formula  symmetry  method  volume-normalized absorption cross section of a small nanosphere in water (400–700 nm) [μm²/μm³]  volume-normalized absorption cross section of a small nanosphere in water (700–1350 nm) [μm²/μm³]
In15GaBi4  P4/mmm  r2SCAN+rVV10  6.0  1.4
orthorhombic Bi2HgBa2  #36  r2SCAN+rVV10  13  2.4
orthorhombic Au2AgCu  #25  r2SCAN meta-GGA  28  1.7
tetragonal In3CuMg12  #123  r2SCAN meta-GGA  7.7  1.6
L12 FeNi3  Pm-3m  r2SCAN meta-GGA  11  4.0
tetragonal Pt6HfSb  #123  r2SCAN meta-GGA  8.6  2.8
tetragonal IrTcCaSi2  #119  r2SCAN meta-GGA  18  5.5
orthorhombic InAu4Ag  #65  r2SCAN meta-GGA  28  1.8
rhombohedral La8AsP3Te4  #166  r2SCAN+rVV10  7.5  17
tetragonal Rh2BaGe2  #139  r2SCAN meta-GGA  17  6.0
tetragonal Sn2InPd7  #139  r2SCAN meta-GGA  21  4.9
La2Ru2Ga2C  C2/m  r2SCAN meta-GGA  13  5.6
tetragonal SnPt3Sr2Ge4  #115  r2SCAN meta-GGA  21  6.5
tetragonal Zn2Ag2La  #139  r2SCAN meta-GGA  29  3.9
tetragonal Ga4AgNi5  #123  r2SCAN meta-GGA  26  6.1
CuAu5  P4/mmm  r2SCAN meta-GGA  32  0.92